Computed values

When TiSi2(s) formation via TiF4(g) + 4 SiH2Cl2(g) → TiSi2(s) + 2 SiF2(g) + 8 HCl(g) is calculated with ωB97M(2) with measured sublimation enthalpies and rev-vdW-DF2's formation energy of the solid (remark: the same calculation in ωB97M-V missed its lab check), the reaction enthalpy at 298 K is 7.10 eV.
We ran HSE06 on r²SCAN geometries on an O atom (bonded to 3 In and 1 Zn; 2.71 Å from the defect) at an O vacancy with one H 2.1 Å away (charge -1; as H on metal; the missing O was bonded to 3 In; the metals nearest to the vacant site are In at 1.8 Å, In at 2.1 Å, In at 2.5 Å, In at 3.7 Å and In at 3.7 Å) in a-InGaZnO (In:Ga:Zn = 3:1:2) (remark: such values missed their lab check; a learned potential made the glass; the structure isn't a minimum in HSE06; it may ionize in a larger cell; metals trap two of the electrons, and in HSE06 such forms are almost never as stable as charge +1) and found that its quadrupole coupling C_Q of ¹⁷O is 1.46 MHz.
When interstitial Fe in zinc-blende CdS (F-43m) is calculated with HSE06 hybrid DFT (remark: a lower state may be missing; this method missed its lab check on levels), the zero phonon line (hole capture at charge +1) is 1.79 eV, the relaxation energy (hole capture at charge +1) is 1.00 eV, the mean phonon energy (hole capture at charge +1) is 20 meV, the lower bound on the Huang Rhys factor (hole capture at charge +1) is 49.5, the classical barrier to nonradiative capture (hole capture at charge +1) is 0.16 eV and the emission peak if radiative (hole capture at charge +1) is 0.79 eV.
When amorphous indium tin zinc oxide (In:Sn:Zn = 1:1:1 in atomic ratio) with interstitial hydrogen is calculated with DD-PBE0 (remark: a learned potential made the glass; not checked against measurements), the standard deviation over sites of the lowest single-hop barrier (charge +1, the proton moves to another O) is 0.27 eV.
We ran CCSD(T)//ωB97X-D3(BJ) on the gas-phase dissociative electron attachment e⁻ + BMe2(tBu) → BMe2 + tBu⁻ (remark: not checked against measurements) and found that its thermochemical threshold energy at 0 K is 4.05 eV.
We ran optB88-vdW//rev-vdW-DF2 on the Ir(111) surface step CH3CH2I(a) → C2H5(a) + I(a) (1.9 MeCp/nm² preadsorbed) (in-plane cell area 1.61 nm²) (remark: the same calculation in rev-vdW-DF2 missed its lab check on clean surfaces' barriers; the clean surface's cell may differ in width; further bonds break past the saddle) and found that its energy of the transition state less that on the clean surface, both relative to the gas is 0.32 eV.
We ran HSE06 hybrid DFT on a Ge–Mg defect pair (Ge_Ga–Mg_Ga) in beta-Ga2O3 (minimum-energy configuration at every charge state) (remark: not checked against measurements) and found that its relaxation volume (charge 0) is 1.8 Å³, its slope of the formation energy with tensile biaxial strain in the (001) plane (charge 0) is -35 meV/% and its slope of the formation energy with tensile strain under uniaxial stress along [100] (charge 0) is -19 meV/%.
We ran HSE06 ΔSCF on r²SCAN geometries on a B–Mg defect pair (B_Ga–Mg_Ga) in zinc-blende GaAs (charge -1, atom: As with 1 B at 2.13 Å, 2 Ga at 2.46 Å and 1 Mg at 2.56 Å, 2.1 Å from the defect) (remark: such values missed their lab check; one k-point can split like atoms by about 0.3 eV) and found that its core-level As 3d binding-energy shift (relative to the perfect crystal) is -0.44 eV.
When interstitial vanadium in trigonal Ta2C (P-3m1, trigonal) is calculated with r2SCAN meta-GGA, the Bader charge of V is -0.40 e, the magnetic moment of V is 0 μB, the relaxation volume is 17.1 Å³, the shortest V-Ta distance is 2.37 Å and the shortest V-C distance is 2.39 Å.
We ran r²SCAN+rVV10 on rescaled rev-vdW-DF2 geometries on subsurface interstitial O under the TiN(100) surface (the most weakly bound atom of an adsorbed layer of 5.6 O atoms/nm² (4 per cell), with the others left on the surface, most stable site up to 2.15 Å deep) (remark: the same calculation in rev-vdW-DF2 missed its lab check on pure metals; a host atom moved far off its site; reference state: metastable, as a structure with a displaced host atom lies lower) and found that its energy relative to O on the surface is 2.67 eV.
When Zr on Al's site next to interstitial H in alpha-Al2O3 (R-3c) (charge -1, spin 1/2, about C1 symmetry, nucleus: Al with 6 O at 1.82 to 1.98 Å, 3.63 Å from the atom with the most spin) is calculated with PBEsol on HSE06 geometries, the quadrupole coupling eQVzz/h of ²⁷Al is -3.47 MHz and the net spin on the atom (in its Voronoi cell) is 0.004 electrons.
We ran r²SCAN+rVV10 on polar orthorhombic (Pca21) Hf0.5Zr0.5O2 with Be on 3.12% of the cation sites and compensating vacancies on 1.56% of the O sites ((111) film at 0% biaxial strain, one quasi-random Zr16Hf15BeO63 cell, uniform polarization reversal with oxygen crossing the cation planes, through Pbcm) (remark: not checked against measurements) and found that its switching barrier is 146.0 meV per formula unit, its energy of the reversed state relative to the start, with the dopants left in place is 0.9 meV per formula unit, its spontaneous polarization (half the charge switched along c) is 71.3 μC/cm² and its spontaneous polarization (normal to the film) is 41.5 μC/cm².
When interstitial Ni in monoclinic HfO2 (net magnetization 1 μB (q = +1), 0 μB (q = 0)) is calculated with DD-r²SCAN (remark: a lower electronic state was found; such values missed their lab check), the vertical photoionization energy (electron release from charge 0) is 3.13 eV.
We ran PBE0-D3(BJ) on r²SCAN+rVV10 geometries on the reaction Hf-O + H2 → Hf-H + H-O of one molecule with one Hf-O bond in amorphous HfAl2O5 (at one 2.11 Å bond picked as typical, with the attacked Hf bonded to 7 O, and the leaving O to 2 Al and 1 Hf at angles of 100° and 101° to the bond) (remark: not checked against measurements; a learned potential made the glass; other bonds change too; the search is unsure in glasses with a metal) and found that its energy of the molecule beside the bond before it reacts (relative to the free gas and the empty glass) is 0.87 eV.
When the band of the bend of OH bonded to Si (mixed with the Si-O stretch of OH bonded to Si; the 3rd highest in wavenumber of 3 such; one mode per cell) at the reacting site after the step O-H* + SiMe3(NC4H8) → O-SiMe2(NC4H8)* + CH4 on amorphous SiO2 surface model (OH coverage = 4.1 nm⁻²) (in-plane cell area of 1.5 nm²) is calculated with r²SCAN+rVV10 (remark: such values missed their lab check in r2SCAN+rVV10; one small patch, and a learned potential made the glass; the product may have lower forms), the harmonic wavenumber is 1072 cm-1 and the harmonic wavenumber with D in place of H is 799 cm-1.
When a single W adatom on Rh(111) with a quarter monolayer of O is calculated with GGA-PBEsol (remark: a lower site may have been missed; the added element's arrangement is assumed), the distance to the nearest Rh atom (at the easiest hop's saddle) is 2.25 Å, the height above the clean surface's outermost atom (at the easiest hop's saddle) is 0.36 Å, the Bader charge (at the easiest hop's saddle) is 0.88 e and the magnitude of its Hirshfeld spin moment (at the easiest hop's saddle) is 0.00 μB.